Computed values

Bi6WO12 (space group R-3), Cl on O's site, site 18f at 0.04 0.17 0.88, in the growth that favours it most / r2SCAN+rVV10 with HSE06 band edges (remark: further charges may be stable) / defect formation energy E^f for a mid-gap Fermi level: 1.66 eV
scheelite HfGeO$_4$ (101), O-terminated, with Ge beneath / r2SCAN / surface energy: 1.88 J m⁻²
Bi(HSeO3)(SeO3) (space group Cc) / r2SCAN+rVV10 / first-neighbor distance r(H–O): 1.00 Å / first-neighbor distance r(Se–O): 1.68 Å / first-neighbor distance r(Bi–O): 2.19 Å
Pd$_3$P$_2$S$_8$ (space group P-3m1), substitutional Gd on the Pd site / HSE06 (remark: further charges may be stable; 4f levels left out) / (+/0) thermodynamic transition level above the valence band edge: 2.20 eV / donor ionization energy (+/0): 0.39 eV